Ruddlesden-Popper barium orthoplumbate, at p = 20 GPa by vdW-DF-C09 (remark: without LO-TO splitting) → highest Γ-point phonon frequency 793 cm-1
Hf2Zr2C3N (R3m, #160), +1% [0001] uniaxial strain by DFT (PBEsol) → atomic volume 12.4 A^3/atom
Sc4Ga3BN8 (Pm) by PET-OMat-S (machine-learned potential) → enthalpy of formation -0.99 eV/atom
B2NP (Pmm2, #25) by PBE+D3(BJ) → enthalpy of formation -0.23 eV/atom